r²SCAN gives a Zn atom (bonded to 4 O; 3.15 Å from the defect) at an O vacancy holding one H (charge +1; as H on metal; the missing O was bonded to 1 In and 3 Zn; nearest metals Zn at 1.9 Å, In at 1.9 Å, Zn at 2.0 Å, Zn at 3.1 Å and Zn at 3.2 Å) in amorphous InGaZnO4 of low density (4.75 g/cm³) (remark: not checked against measurements; a learned potential made the glass; without the cell's charged background, about 0.2 eV higher per unit of positive charge; with the core hole its sign may differ) an initial-state Zn 1s binding energy relative to the average for zinc in the defect-free film of -0.15 eV and an initial-state Zn 1s core-level binding energy shift relative to the same atom in the defect-free structure of -0.13 eV.